First-principles data

Sc2TeO6 in P321
functional: DFT-r2SCAN
compression modulus: 168 GPa

Gd2Mn2O7 in Fd-3m
functional: DFT-r2SCAN
compression modulus: 207 GPa

Ni₃Zr₈IrN₈Se₈ in No. 166
functional: DFT-r2SCAN
compression modulus: 135 GPa

Ce-Pt compound CePt₈ in No. 162
functional: DFT-r2SCAN
compression modulus: 225 GPa

scandium germanide ScGe₂ in No. 63
functional: DFT-r2SCAN
compression modulus: 86 GPa

magnesium gallium nitride MgGa₂N₂ in No. 156
functional: DFT-r2SCAN
compression modulus: 133 GPa

La₃Co₄Si₂B₂I in No. 119
functional: DFT-r2SCAN
compression modulus: 91 GPa

Hf₄CN₃ in No. 221
functional: DFT-r2SCAN
compression modulus: 275 GPa

Pd5Hg2Sn in P4/mmm
functional: DFT-PBEsol
compression modulus: 161 GPa

Ba2CaCrO6 in P21/m
functional: r²SCAN+U
compression modulus: 39 GPa

potassium nickel silicide KNi₃Si₆ in No. 164
functional: r²SCAN+rVV10
compression modulus: 89 GPa

copper niobium oxide CuNbO₃ in No. 15
functional: DFT-r2SCAN
compression modulus: 72 GPa

potassium strontium antimonide KSrSb in No. 216
functional: r²SCAN+rVV10
compression modulus: 24 GPa

RbSi2P3 in C2/c
functional: DFT-r2SCAN
compression modulus: 45 GPa

Na2AgAs in Cmcm
functional: r²SCAN+rVV10
compression modulus: 34 GPa

scandium titanium nitride ScTi₄N₄ in No. 12
functional: DFT-r2SCAN
compression modulus: 220 GPa